Computed values

potassium calcium zirconium selenide (K₂CaZrSe₄) (P2/m, #10) by r²SCAN+rVV10 -> isochoric specific heat capacity (298 K) 0.364 J g⁻¹ K⁻¹
strontium rhodium fluoride (Sr₂RhF₇) (P2₁/c, #14) by r²SCAN -> isochoric specific heat capacity (298 K) 0.520 J g⁻¹ K⁻¹
SrAl₄Sb₂O₁₂ (I4/m, #87) by r²SCAN -> isochoric specific heat capacity (298 K) 0.512 J g⁻¹ K⁻¹
gallium niobium oxide (GaNbO₄) (C2/m, #12) by r²SCAN -> isochoric specific heat capacity (298 K) 0.490 J g⁻¹ K⁻¹
ordered Cd₀.₅Zn₀.₅Se (P4̄m2, #115) by r²SCAN+rVV10 -> isochoric specific heat capacity (298 K) 0.284 J g⁻¹ K⁻¹
NaLi₂AcBi₂ intermetallic (P3̄m1, #164) by r²SCAN+rVV10 -> isochoric specific heat capacity (298 K) 0.206 J g⁻¹ K⁻¹
CoSiF₆ (R3̄, #148) by r²SCAN+U -> isochoric specific heat capacity (298 K) 0.744 J g⁻¹ K⁻¹
α-Mn₂SiO₄ by r²SCAN+U -> isochoric specific heat capacity (298 K) 0.628 J g⁻¹ K⁻¹